When MeNH2 adsorbed on bare TiN(100) (coverage 0.86 per nm², intact) is calculated with rev-vdW-DF2 (remark: the program warned about an electronic state), the shortest N(adsorbate)-Ti(surface) bond length is 2.29 Å.

We ran r2SCAN+rVV10 on pyridine adsorbed on fluorinated anatase TiO2(101), with 5.2 terminal F and 5.2 bridging F per nm² (coverage 0.86 per nm², intact) and found that its shortest N(adsorbate)-Ti(surface) bond length is 2.28 Å.